When C2H4AlCl4Cu (Pna21) is calculated with r2SCAN+rVV10 shifted to the HSE06 gap, the absorption threshold for vertical transitions at α = 1 μm⁻¹ is 5.44 eV, the calculated absorption threshold measured from the band-gap energy is 0.06 eV, the absorption threshold for vertical transitions at α = 10 μm⁻¹ is 5.58 eV, the absorption coefficient at 589 nm from direct transitions is 0.00 per μm and the limiting efficiency of a 0.5-micrometre-thick solar cell based on the direct absorption spectrum is 0.0 %.
When F6 Mn4 O1 (P42/nmc) is calculated with r2SCAN+U shifted to the HSE06 gap, the absorption threshold for vertical transitions at α = 1 μm⁻¹ is 4.73 eV, the calculated absorption threshold measured from the band-gap energy is 0.62 eV, the absorption threshold for vertical transitions at α = 10 μm⁻¹ is 6.17 eV, the absorption coefficient at 589 nm from direct transitions is 0.00 per μm and the limiting efficiency of a 0.5-micrometre-thick solar cell based on the direct absorption spectrum is 0.0 %.
When Ba1 Br2 Eu1 H2 (P4mm) is calculated with r2SCAN shifted to the HSE06 gap, the absorption threshold for vertical transitions at α = 1 μm⁻¹ is 3.14 eV, the calculated absorption threshold measured from the band-gap energy is 0.30 eV, the absorption threshold for vertical transitions at α = 10 μm⁻¹ is 4.11 eV, the absorption coefficient at 589 nm from direct transitions is 0.00 per μm and the limiting efficiency of a 0.5-micrometre-thick solar cell based on the direct absorption spectrum is 3.8 %.
We ran r2SCAN shifted to the HSE06 gap on Np1 O6 Sr2 Tl2 (C2/m) and found that its absorption threshold for vertical transitions at α = 1 μm⁻¹ is 4.29 eV, its calculated absorption threshold measured from the band-gap energy is 1.02 eV, its absorption threshold for vertical transitions at α = 10 μm⁻¹ is 4.67 eV, its absorption coefficient at 589 nm from direct transitions is 0.00 per μm and its limiting efficiency of a 0.5-micrometre-thick solar cell based on the direct absorption spectrum is 0.2 %.
When F3 I1 Pb2 (Cmcm) is calculated with r2SCAN shifted to the HSE06 gap, the absorption threshold for vertical transitions at α = 1 μm⁻¹ is 4.00 eV, the calculated absorption threshold measured from the band-gap energy is 0.08 eV, the absorption threshold for vertical transitions at α = 10 μm⁻¹ is 4.40 eV, the absorption coefficient at 589 nm from direct transitions is 0.00 per μm and the limiting efficiency of a 0.5-micrometre-thick solar cell based on the direct absorption spectrum is 0.0 %.
When C14H18Cl4 (P21/c) is calculated with r2SCAN+rVV10 shifted to the HSE06 gap, the absorption threshold for vertical transitions at α = 1 μm⁻¹ is 5.45 eV, the calculated absorption threshold measured from the band-gap energy is 0.09 eV, the absorption threshold for vertical transitions at α = 10 μm⁻¹ is 5.45 eV, the absorption coefficient at 589 nm from direct transitions is 0.00 per μm and the limiting efficiency of a 0.5-micrometre-thick solar cell based on the direct absorption spectrum is 0.0 %.
When Cu1 F3 Fr1 (P4/mbm) is calculated with r2SCAN shifted to the HSE06 gap, the absorption threshold for vertical transitions at α = 1 μm⁻¹ is 5.13 eV, the calculated absorption threshold measured from the band-gap energy is 0.20 eV, the absorption threshold for vertical transitions at α = 10 μm⁻¹ is 5.21 eV, the absorption coefficient at 589 nm from direct transitions is 0.00 per μm and the limiting efficiency of a 0.5-micrometre-thick solar cell based on the direct absorption spectrum is 0.0 %.
We ran r2SCAN+U shifted to the HSE06 gap on Mg6 Mn1 O8 V1 (P4/mmm) and found that its absorption threshold for vertical transitions at α = 1 μm⁻¹ is 3.63 eV, its calculated absorption threshold measured from the band-gap energy is 0.81 eV, its absorption threshold for vertical transitions at α = 10 μm⁻¹ is 4.35 eV, its absorption coefficient at 589 nm from direct transitions is 0.00 per μm and its limiting efficiency of a 0.5-micrometre-thick solar cell based on the direct absorption spectrum is 0.6 %.
When H1 I1 S1 Th1 (R3m) is calculated with r2SCAN+rVV10 shifted to the HSE06 gap, the absorption threshold for vertical transitions at α = 1 μm⁻¹ is 4.27 eV, the calculated absorption threshold measured from the band-gap energy is 0.17 eV, the absorption threshold for vertical transitions at α = 10 μm⁻¹ is 4.38 eV, the absorption coefficient at 589 nm from direct transitions is 0.00 per μm and the limiting efficiency of a 0.5-micrometre-thick solar cell based on the direct absorption spectrum is 0.0 %.
When Er2 Hf1 Na2 S6 (C2/m) is calculated with r2SCAN shifted to the HSE06 gap (remark: 4f levels left out), the absorption threshold for vertical transitions at α = 1 μm⁻¹ is 3.60 eV, the calculated absorption threshold measured from the band-gap energy is 0.71 eV, the absorption threshold for vertical transitions at α = 10 μm⁻¹ is 3.81 eV, the absorption coefficient at 589 nm from direct transitions is 0.00 per μm and the limiting efficiency of a 0.5-micrometre-thick solar cell based on the direct absorption spectrum is 0.8 %.
We ran r2SCAN+U shifted to the HSE06 gap on Na2Mn(CO3)2 (R-3) and found that its absorption threshold for vertical transitions at α = 1 μm⁻¹ is 5.47 eV, its calculated absorption threshold measured from the band-gap energy is 0.34 eV, its absorption threshold for vertical transitions at α = 10 μm⁻¹ is 5.80 eV, its absorption coefficient at 589 nm from direct transitions is 0.00 per μm and its limiting efficiency of a 0.5-micrometre-thick solar cell based on the direct absorption spectrum is 0.0 %.
We ran r2SCAN shifted to the HSE06 gap on CsAc2F7 (Cmmm) and found that its absorption threshold for vertical transitions at α = 1 μm⁻¹ is 7.81 eV, its calculated absorption threshold measured from the band-gap energy is 0.17 eV, its absorption threshold for vertical transitions at α = 10 μm⁻¹ is 9.80 eV, its absorption coefficient at 589 nm from direct transitions is 0.00 per μm and its limiting efficiency of a 0.5-micrometre-thick solar cell based on the direct absorption spectrum is 0.0 %.